When the etch step (*O)3SiF + H2O(g) → (*O)2SiF(OH) + *OH (H2O breaking the Si-O back bond; biaxially strained by -2%) on hydroxylated (101) face of α-cristobalite (SiO$_2$) bearing 4.9 Q³ silanols per nm² (1.57 nm² cell) is calculated with r2SCAN+rVV10, the slab HOMO energy vs. vacuum before the reaction step is -8.26 eV, the lowest unoccupied level of the slab relative to the vacuum level before reaction is -1.50 eV and the outward dipole moment of the cell at the TS relative to the unreacted surface is 0.20 e Å.